| Formula | Functional | Remark | Thermodynamic threshold (T = 0 K) [eV] |
|---|---|---|---|
| gas-phase dissociative electron attachment e⁻ + ReO2(OMe) → ReO2 + OCH3⁻ | PBE0-D3(BJ)//ωB97X-D3(BJ) | not checked against measurements | 3.24 |